At the DFT (r2SCAN) level, an O atom (bonded to 1 In, 1 Ga and 1 Zn at 1.82 to 2.20 Å) in amorphous InGaZnO4 with a low mass density of 4.75 g cm⁻³ (pristine structure from quench run 6) (remark: such values missed their lab check; a learned potential made the glass) shows a ¹⁷O C_Q of 5.74 MHz and an EFG asymmetry parameter η of 0.61.